Simulation summary

| Compound | Case | Functional | Remark | non-dissociative adsorption energy (negative if bound) [eV] |
|---|---|---|---|---|
| amorphous SiO2 with 4.1 OH per nm² | Hf(NO3)4 adsorbed on a full inhibitor layer of (dimethylamino)trimethylsilane (bound by SiMe3(NMe2) + H* → SiC3H9* + C2H7N; 2.8 per nm²), 1.45 nm² cell | r²SCAN+rVV10 | not checked against measurements; one patch of a glass that a learned potential made; the slab has a lower form | -0.72 |